When N in place of Si at the interface of C54-TiSi2(311) on Si(111) (1.3×10¹⁴ per cm²) is calculated with HSE06 (remark: another sort of site lies lower; the contact is strongly strained; an idealized interface; the same calculation in r2SCAN failed its lab check), the energy at an interstitial site in the interface with respect to the main interfacial site is -0.45 eV, the total-energy difference for the dopant on an Si site in the first atomic plane of C54-phase TiSi2, referenced to the main interface site is 0.00 eV and the −E_seg for a dopant on the Si site in bulk C54-TiSi2, with E_seg = E(main interface site) − E(bulk) is 2.27 eV.
We ran HSE06 on Si→B substitution at the CoSi(001)/Si(001) junction interface (1.35·10¹⁴ at./cm²) (remark: an idealized interface; the same calculation in r2SCAN failed its lab check) and found that its electron Schottky barrier height is 0.94 eV and its barrier height for hole injection from the contact is 0.21 eV.
When tin dioxide (101) on top of beryllium silicon nitride (100) is calculated with r²SCAN+rVV10 with HSE06 band edges, the valence band offset of SnO2 with respect to BeSiN2 is -0.64 eV and the conduction band offset of SnO2 with respect to BeSiN2 is -4.29 eV.
When trigonal silicon nitride (10-10) on an aluminum(110) substrate, which rearranged is calculated with r²SCAN+rVV10 (remark: an idealized interface; this method failed its lab check), the inverse interfacial capacitance density in the static limit is 0.1 m²/F and the relaxed-ion EOT penalty is 0.0 Å.
We ran r2SCAN on the silicon(001)/hafnium disilicide interface, with interfacial Bi and found that its interface energy E_int is 1.31 J m-2.
When bismuth oxybromide (001) on top of strontium cyanamide (11-20) is calculated with r²SCAN+rVV10 with HSE06 band edges, the valence band offset of BiOBr with respect to SrCN2 is -2.67 eV.
When the La0.5Y0.5Al0.5Sc0.5O3/KTa0.5Nb0.5O3 heterojunction, strained to SrTiO3 (001) is calculated with a dielectric-dependent hybrid with spin–orbit coupling, the valence band offset of La0.5Y0.5Al0.5Sc0.5O3 with respect to KTa0.5Nb0.5O3 is 0.008 eV, the calculated band gap Eg of La0.5Y0.5Al0.5Sc0.5O3 is 6.673 eV and the calculated band gap Eg of KTa0.5Nb0.5O3 is 3.378 eV.
When Pt(111) on OsB2(110) (ruthenium diboride structure) is calculated with r²SCAN+rVV10, the metal–substrate distance is 1.75 Å.